According to DD-PBE0, an intact H2 molecule in the interstitial space of amorphous In–Ga–Zn oxide (In/Ga/Zn = 3/1/2) (remark: a learned potential made the glass; not checked against measurements) has a standard deviation over void-adjacent sites of the lowest single-step barrier for H2 dissociation into a metal-bound H and a hydroxyl in charge state 0 of 0.24 eV and a SD of the minimum one-step H2 hopping barrier across sites bordering voids (charge state 0) of 0.46 eV. At the B2GP-PLYP-D3(BJ)//ωB97X-D3(BJ) level, gaseous Ti(OH)4 (name: tetrahydroxotitanium) (remark: not checked against measurements) shows an IP_vert of 11.45 eV, an adiabatic ionization energy of 10.34 eV, an EA_ad of 0.32 eV and an anion vertical electron detachment energy (VEDE) of 1.14 eV. According to rev-vdW-DF2, solid Ga(C4H10O)Cl3 (SMILES of C4H10O: CCOCC) (hypothetical molecular crystal isostructural with its aluminum counterpart, space group P21/c, 4 formula units per primitive cell) (remark: this method missed its lab check on differences between like compounds; this functional's sublimation energies depend on the pseudopotentials) has a static energy of sublimation ΔE_sub, phonons and molecular vibrations excluded of 91.5 kJ/mol, a sublimation enthalpy ΔH_sub at 298 K of 87.2 kJ/mol, an energy cost of breaking up the lattice into free molecules without geometry relaxation of 97.8 kJ/mol and a monomer relaxation energy E(optimized) − E(crystal geometry) of -6.4 kJ/mol. According to ωB97X-D3(BJ), an intermediate of the gas-phase ligand exchange Pt(MeCp)(CH3)3 + AlH3 → PtH(CH3)3 + AlH2(MeCp) (total spin 0, having both the existing and the new bonds) has a S_rel (298 K, 1 bar, separated reactants as zero) of -166.6 J/(mol K), a r(Pt–Al) for the extra bond linking the two reactants of 2.42 Å, a bond order (Mayer) of the additional Pt···Al bonding interaction between the reactants of 0.52, a r(Pt–H) for the extra bond linking the two reactants of 1.75 Å, a bond order (Mayer) of the additional Pt···H bonding interaction between the reactants of 0.44 and an overall charge on the first reactant's atoms by Hirshfeld (stockholder) partitioning of 0.01 e.